DFT results

formula; symmetry; case; theory; result
monoclinic AgAuS2; C2/m, No. 12; (010) face, 5.4 Å thick film; r2SCAN+SOC; calculated E_g 0.0 eV
tetragonal Mg14InBi; P4/mmm, No. 123; -; AM05; near-Fermi-level density of states (DOS, window half-width ≈ 0.4 eV) 0.418 states/eV per atom